At the HSE06 level, substitutional Ni on the Al site in wurtzite aluminum nitride (#186) (charge +1, spin 1, about C3v symmetry, nucleus: Al with 4 N at 1.88 to 1.90 Å, 3.14 Å from the atom with the most spin, mean of 6 alike) (remark: may be spin-contaminated; the sign means little, as η is near 1) shows a ²⁷Al quadrupolar coupling constant of 2.46 MHz and an electric field gradient asymmetry parameter of 0.93.